First-principles data

Compound, Space group, Case, Method, Density of states within about 0.4 eV of the Fermi energy [states/eV per atom]
Hf4C3N, Pm-3m, "Y substituting for Hf (next to 4 C and 2 N), 12.5% Y", r2SCAN, 0.138